Calculated properties

crystal, space group, theory, bulk modulus B [GPa]
Zr3C2, "P4/mbm, #127", HSE, 178
GaAl6P6Sb, R3m, PET-OMAD-S (machine-learned potential), 76
CaAu5, P6/mmm, GGA-PBEsol, 121
USbTe, P4/nmm, MACE-MPA-0 (machine-learned potential), 64
LiGaS2, I-42d, PET-OMat-S+D3(BJ) (machine-learned potential), 49
BaMnAlIn2, "P4/mmm, #123", GGA-PBEsol, 66
Sc4RhAg3, "P4/mmm, #123", GGA-PBEsol, 103
ScPd5As, P4/mmm, MACE-MPA-0 (machine-learned potential), 138
RuPb2, "P4/mmm, #123", r²SCAN, 62
CuScSnSe4, "Imma, #74", PET-OMat-S (machine-learned potential), 58
YGeSi, "Cmcm, #63", r²SCAN, 82
InScCl6, C2, r²SCAN+D3(BJ), 16
YSi3, "Pm-3m, #221", r²SCAN, 85
Ag5Al4, "P6_3/mcm, #193", EAM (force field), 87
InAsS3Se, "P1, #1", r²SCAN, 19
Li2BaSnO4, "I-42m, #121", MACE-MPA-0 (machine-learned potential), 67